Formula  Space group  System  Theory  Remark  Result
CdS3Sn2  Cmmm, #65  Cmmm order  HSE06  -  theoretical energy band gap 0.0 eV
CS2  P42/mnm, #136  -  MACE-MPA-0+D3(BJ) (machine-learned potential)  doubtful: it relaxed to a cell whose proportions differ from the given one's by over 8%  average volume per atom 28 Å³ per atom